Calculated properties

Task: estimate the r²SCAN+rVV10 result for a C atom (bonded to 3 H and N; one of 2 alike) of intact adsorbed SiH3(NMe2) on bare, unpassivated (110) RuAl (adsorbate coverage of 1.00 per nm²) (remark: at best metastable, as a reacted form is lower).
Answer: length of the shortest carbon–hydrogen bond 1.09 Å, max. C-H bond distance 1.10 Å, d_C-N 1.49 Å and z coordinate relative to the highest non-hydrogen atom of the slab without adsorbate 3.1 Å

Task: estimate the r²SCAN+rVV10 result for a C atom (bonded to 3 H and Al; one of 2 alike) of intact adsorbed AlMe2Cl on dried amorphous SiO2, with strained, exposed Si and 1.4 free OH per nm² (coverage 0.69 per nm²) (remark: one small patch, and a learned potential made the glass; the surface is metastable, as it has a lower form; at best metastable, as a reacted form is lower).
Answer: length of the shortest carbon–hydrogen bond 1.09 Å, max. C-H bond distance 1.10 Å, d_C-Al 1.94 Å and z coordinate relative to the highest non-hydrogen atom of the slab without adsorbate 2.2 Å

Q: What does r²SCAN+rVV10 give for a C atom (bonded to 2 H, O and C) of intact adsorbed SiMe3(OEt) on bare, unpassivated (100) TiN (adsorbate coverage of 0.86 per nm²)?
A: The length of the shortest carbon–hydrogen bond is 1.09 Å, the max. C-H bond distance is 1.10 Å, the d_C-O is 1.44 Å, the d_C-C is 1.51 Å and the z coordinate relative to the highest non-hydrogen atom of the slab without adsorbate is 2.9 Å.

Task: estimate the r²SCAN+rVV10 result for a C atom (in CH3; bonded to 3 H, and to 3 W of the surface) of reacted SiMe2(NMe2)2 (split into C5H15N2Si (on W) and CH3 (on W)) on uncovered (110) face of tungsten (adsorbate coverage of 0.88 per nm²) (remark: other products may be lower).
Answer: length of the shortest carbon–hydrogen bond 1.11 Å, max. C-H bond distance 1.12 Å, d_min(C_ads–W_surf) 2.27 Å, longest C–W bond length to the surface 2.43 Å and z coordinate relative to the highest non-hydrogen atom of the slab without adsorbate 1.7 Å

Task: estimate the r²SCAN+rVV10 result for a C atom (bonded to 3 H and N; one of 6 alike) of intact adsorbed HfCp(NMe2)3 on bare, unpassivated (110) NiAl (adsorbate coverage of 1.08 per nm²).
Answer: length of the shortest carbon–hydrogen bond 1.09 Å, max. C-H bond distance 1.10 Å, d_C-N 1.48 Å and z coordinate relative to the highest non-hydrogen atom of the slab without adsorbate 3.1 Å

Q: What does r²SCAN+rVV10 give for a C atom (in C3H7Cl2Si; bonded to 2 H and 2 C) of the adsorbed product of the step Si-H* + Si(nPr)Cl3 → Si-Si(nPr)Cl2* + HCl on Si(100)-(2×1), with one H on each dimer atom (coverage 0.85 per nm²) (remark: the product may have lower forms)?
A: The length of the shortest carbon–hydrogen bond is 1.09 Å, the max. C-H bond distance is 1.10 Å, the smallest bond length d(C–C) is 1.52 Å, the longest C–C bond is 1.53 Å and the z coordinate relative to the highest non-hydrogen atom of the slab without adsorbate is 2.8 Å.

Q: What does r²SCAN+rVV10 give for a C atom (in C6H18HfN3O3; bonded to 2 H, N and O) of the adsorbed product of the step O-Hf(NMe2)3* + O3 → O-Hf(NMe2)2(NMeCH2-OOOH)* (earlier: Hf(NMe2)4 binds at O-H and loses NMe2 as HNMe2) on hydroxylated m-HfO2(-111) slab with 2.3 singly coordinated and 2.3 bridge-bonded OH groups per nm² of surface (adsorbate coverage of 0.76 per nm²) (remark: the product may have lower forms)?
A: The length of the shortest carbon–hydrogen bond is 1.08 Å, the max. C-H bond distance is 1.09 Å, the d_C-N is 1.44 Å, the d_C-O is 1.45 Å and the z coordinate relative to the highest non-hydrogen atom of the slab without adsorbate is 1.3 Å.

Q: What does r²SCAN+rVV10 give for a C atom (bonded to 3 H and Al, and to Al of the surface; one of 3 alike) of intact adsorbed AlMe3 on bare, unpassivated (0001) surface of the α polymorph of Al2O3 (adsorbate coverage of 0.73 per nm²) (remark: at best metastable, as a reacted form is lower)?
A: The length of the shortest carbon–hydrogen bond is 1.09 Å, the max. C-H bond distance is 1.11 Å, the d_C-Al is 2.25 Å, the C(adsorbate)-Al(surface) bond distance is 2.13 Å and the z coordinate relative to the highest non-hydrogen atom of the slab without adsorbate is 2.3 Å.